Simulation summary

We ran HSE06 hybrid DFT on BiSbTe₂S (space group R3m, #160) and found that its computed band gap is 0.54 eV.
We ran HSE06 hybrid DFT on CsPt₂S₃ (space group R-3m, #166) and found that its computed band gap is 2.20 eV.
When Ca₂Ge₃O₈ (space group C2/m, #12) is calculated with HSE06 hybrid DFT, the computed band gap is 5.12 eV.
When Tl4Mg3F10 (space group I4/mmm) is calculated with HSE06+D3, the computed band gap is 4.59 eV.
We ran HSE06 hybrid DFT on Al4SnO8 (space group C2/m) and found that its computed band gap is 5.53 eV.
We ran r2SCAN meta-GGA on LiSmMo₂O₈ (space group P2/c, #13) (remark: 4f levels left out) and found that its computed band gap is 3.37 eV.
We ran HSE06 hybrid DFT on Sn₂SeBr₂ (space group R-3m, #166) and found that its computed band gap is 1.23 eV.
When Mg₂ZnTe₃ (space group Imm2, #44) is calculated with r2SCAN+rVV10, the computed band gap is 2.51 eV.
When DySF (space group P4/nmm, #129) is calculated with HSE06 hybrid DFT (remark: 4f levels left out), the computed band gap is 2.16 eV.
We ran HSE06 hybrid DFT on Cs₃Sn₂I₇ (space group I4/mmm, #139) and found that its computed band gap is 1.09 eV.
When La₂N₂S (space group C2/c, #15) is calculated with r2SCAN+rVV10, the computed band gap is 0.78 eV.
When BaZn₂O₃ (space group Immm, #71) is calculated with DD-r2SCANH with spin-orbit coupling, the computed band gap is 4.13 eV.